{"formula": "C on Si's site near the interface of SiO2 on the polar faces of 4H-SiC (model 3)", "case": "1.6 Å into the 4H-SiC from interface 2, the C face, (000-1), of 4H-SiC against SiO2, at a site bonded to 4 C", "xc": "HISS", "remark": "one site in one model; the same calculation in HSE06 missed its lab check", "thermodynamic transition level ε(+2/0) relative to the 4H-SiC valence band maximum [eV]": 0.33}